Compound; Space group; Case; Theory; Result
V3Si2O8; Cmce; -; HSE06; "calculated direct band gap 1.88 eV; mass per unit volume 4.28 g/cc; ΔE vs. competing phases 50 meV per atom"
Ba2Cr2CsF11; I4/mmm, #139; -; r2SCAN+U; "maximum local magnetic moment 2.39 μB; magnetisation μ_0M 0.00 T; FM stabilisation energy against the most favourable competing order -10 meV per magnetic atom"
AuO2Sr; C2/m, #12; -; r²SCAN; E_f -1.69 eV atom⁻¹
C3NbTi2; P-3m1, #164; (10-12)-oriented surface; r²SCAN; workfunction 3.93 eV
alpha-AgGaO2; -; -; a learned potential, quasi-harmonic to first order, on a structure that the potential relaxed and DFT didn't; "mean linear thermal expansivity at room temperature calculated with a machine-learned force field (MLFF) 7.7 ×10⁻⁶ K⁻¹; linear thermal expansivity α averaged over 300–1000 K with a machine-learned force field 9.1 ×10⁻⁶ K⁻¹; mean Grüneisen constant at room temperature using a machine-learned force field 1.32; thermal pressure coefficient at room temperature from a machine-learning potential 3.61 MPa/K; linear thermal expansion coefficient along the a axis at room temperature from a machine-learning potential 9.5 ×10⁻⁶ K⁻¹; b-axis CTE at room temperature (ML potential) 9.5 ×10⁻⁶ K⁻¹"
Cu4MnPt3; Immm, #71; -; r²SCAN; atomic volume 13.3 A^3/atom
CdCsLuTe3; Cmcm, #63; (010)-oriented surface; r2SCAN+rVV10; surface energy σ 0.29 J/m2
BaCdS2; Pmc2_1, #26; -; r2SCAN+rVV10; compression modulus 43 GPa